At the PBEsol level, the W-Co-Pt compound W₅Co₃Pt₂ (space group P4/mmm) (+4.5% shear, axes [001] and [100]) shows a DOS within ~0.2 eV of E_F of 0.671 states/eV per atom.
According to PBEsol, ordered Mg₀.₅Cd₀.₅S₀.₅Se₀.₅ (space group R3m) (+2.4% axial strain in the [0001] direction) (remark: without LO-TO splitting) has a maximum zone-center phonon frequency (no LO-TO splitting) of 327 cm⁻¹.